When the gas-phase reaction CH2CHOH → CH2CO + H2 is calculated with r2SCAN+rVV10//PBE0-D3(BJ) (remark: not checked against measurements), the reaction enthalpy at 298 K is 66.4 kJ/mol.
When the gas-phase ligand exchange Al(CH3CH(CH3)O)(CH3)2 + AlH3 → AlH(CH3CH(CH3)O)(CH3) + AlH2(CH3) is calculated with PW6B95-D3(BJ)//ωB97X-D3(BJ) (remark: not checked against measurements), the reaction enthalpy at 298 K is -0.5 kJ/mol.
When the gas-phase reaction La(OEt)3 + H2O → La(OH)(OEt)2 + EtOH is calculated with r2SCAN-D4//PBE0-D3(BJ) (remark: not checked against measurements), the reaction enthalpy at 298 K is 7.9 kJ/mol.
When the gas-phase reaction SeI2 + H2O → SeI(OH) + HI is calculated with PBE0-D3(BJ) (remark: not checked against measurements), the reaction enthalpy at 298 K is 101.3 kJ/mol and the reaction entropy at 298 K and 1 bar is 5 J/(mol K).